Calculated properties

Measurements on MnB2 (P6/mmm) find a saturation moment per atom of 0.19 μB (per Mn atom, corrected for Mn3B4 impurity). We ran MS2 on AlB2-type MnB2 (remark: in its own antiferromagnetic order) and found that its magnetic moment is 0.00 μB per atom.